First-principles data

Compound  Space group  Case  Functional  Result
rhombohedral Bi2Te3  -  n-type carriers  HSE06 + SOC  maximum S²σ/τ at 600 K for abs(S) ≥ 100 μV/K 10 ×10¹⁰ W/(m K² s); maximum S²σ/τ at 900 K for abs(S) ≥ 100 μV/K 13 ×10¹⁰ W/(m K² s)
Zn2MgS3  Cmc21  -  r2SCAN meta-GGA  maximum e_33 over all directions 0.35 C/m²; maximum longitudinal piezoelectric strain coefficient 4.5 pC/N; highest shear-mode piezoelectric charge coefficient 6.7 pC/N; magnitude of d_h 0.3 pC/N; largest longitudinal open-circuit electric field per unit uniaxial stress 60.9 mV m/N; max. coupling kt² 1.3 %